Task: estimate the r2SCAN+rVV10 result for C₁₈H₁₆Cl₂N₂O₂ (space group P1̄, triclinic).
Answer: enthalpy of formation -0.16 eV per atom